Calculated properties

Within PBEsol, ZnAu₂Mg₃ in No. 123 is found to have a density of states within about 0.4 eV of the Fermi level of 0.286 states/eV per atom.

Pt_{Ir} in IrV₃Zr₂ in No. 166 (12.5% Pt) was studied in r2SCAN+SOC (remark: doubtful: the average over energy may be far from the value at the Fermi level itself, and can even change the other way), where its density of states within about 0.4 eV of the Fermi level equals 0.785 states/eV per atom.

Within SOGGA, Pb_{Ag} in Al₆Ag in No. 166 (1 in 4) is found to have a density of states within about 0.4 eV of the Fermi level of 0.362 states/eV per atom.

Within HSE06, Sn_{S} (next to 2 Cu and 2 Ge) in copper germanium sulfide in No. 44 (1 in 15) (remark: doubtful: the average over energy may be far from the value at the Fermi level itself, and can even change the other way) is found to have a density of states within about 0.4 eV of the Fermi level of 0.043 states/eV per atom.

Within BEEF-vdW, Ag_{Pd} (9-fold site) in Pd₃S in No. 63 (1 in 24) is found to have a density of states within about 0.4 eV of the Fermi level of 0.513 states/eV per atom.

Within r2SCAN+D3(BJ)-ATM, Au3Sn2Sb in C2/c is found to have a density of states within about 0.4 eV of the Fermi level of 0.371 states/eV per atom.

Within SG4, a neutral Te interstitial in TiSn3S4Te4 in C2/m (36-atom cell) is found to have a density of states within about 0.4 eV of the Fermi level of 0.427 states/eV per atom.

La6SbBi5 in C2/m was studied in rev-vdW-DF2, where its density of states within about 0.4 eV of the Fermi level equals 0.198 states/eV per atom.

Cl_{C} in anti-CdI2-type tantalum hemicarbide (11.1% Cl) was studied in r2SCAN, where its density of states within about 0.4 eV of the Fermi level equals 0.361 states/eV per atom.

Within LDA, D019 Ir₃Mo is found to have a density of states within about 0.4 eV of the Fermi level of 0.657 states/eV per atom.

Within PBEsol, Heᵢ⁰ in AlPd₅Ta in No. 123 (28-atom cell) is found to have a density of states within about 0.4 eV of the Fermi level of 0.461 states/eV per atom.

NiCo₂ in No. 141 was studied in EV93, where its density of states within about 0.4 eV of the Fermi level equals 1.017 states/eV per atom, its spin polarisation near the Fermi level equals -71.63 % and its largest spin moment on one atom equals 1.762 μB.